Rh3Fe4 (space group I4/mmm) / DFT (r2SCAN) / color coordinate L*: 82 / redness (a*): 1 / CIE b*: 1 / CIELAB chroma C*: 2
ZrSc2N3 (space group Immm) / DFT (r2SCAN) / color coordinate L*: 37 / redness (a*): 54 / CIE b*: -21 / CIELAB chroma C*: 58
Ni12GeSi3 (space group P4/mmm) / DFT (r2SCAN) / color coordinate L*: 86 / redness (a*): -2 / CIE b*: 6 / CIELAB chroma C*: 7
In4AuCa (space group Pmma) / DFT (r2SCAN) / color coordinate L*: 88 / redness (a*): -2 / CIE b*: -1 / CIELAB chroma C*: 2
Ga3RhSr4 (space group Pmm2) / DFT (r2SCAN) / color coordinate L*: 75 / redness (a*): -1 / CIE b*: 5 / CIELAB chroma C*: 5
Mg2AgAu (space group P4/mmm) / DFT (r2SCAN) / color coordinate L*: 93 / redness (a*): -2 / CIE b*: -1 / CIELAB chroma C*: 3
Sn2GaBa2 (space group Amm2) / DFT (r2SCAN) / color coordinate L*: 70 / redness (a*): 6 / CIE b*: 1 / CIELAB chroma C*: 6
TcPaSiH2 (space group Cmcm) / DFT (r2SCAN) / color coordinate L*: 78 / redness (a*): 1 / CIE b*: 10 / CIELAB chroma C*: 10
GaCuPdMg3Y3 (space group P-6) / DFT (r2SCAN) / color coordinate L*: 84 / redness (a*): -6 / CIE b*: 5 / CIELAB chroma C*: 8
GaHf2 (space group P63/mmc) / DFT (r2SCAN) / color coordinate L*: 75 / redness (a*): 1 / CIE b*: -2 / CIELAB chroma C*: 2
Au3Cu2Ti (space group P4/mmm) / DFT (r2SCAN) / color coordinate L*: 80 / redness (a*): 2 / CIE b*: 1 / CIELAB chroma C*: 2
Al4Zn3Sr2Si (space group P-4m2) / DFT (r2SCAN) / color coordinate L*: 80 / redness (a*): 2 / CIE b*: -2 / CIELAB chroma C*: 3
PtPd4Ba2Sb3 (space group P-4m2) / DFT (r2SCAN) / color coordinate L*: 75 / redness (a*): -6 / CIE b*: 16 / CIELAB chroma C*: 17
InMg3La4 (space group R-3m) / DFT (r2SCAN) / color coordinate L*: 81 / redness (a*): 0.00 / CIE b*: -1 / CIELAB chroma C*: 1
BaAl (space group R-3m) / r2SCAN+rVV10 / color coordinate L*: 73 / redness (a*): -3 / CIE b*: 5 / CIELAB chroma C*: 5
NiVTi (space group P4/nmm) / DFT (r2SCAN) / color coordinate L*: 78 / redness (a*): 2 / CIE b*: 1 / CIELAB chroma C*: 2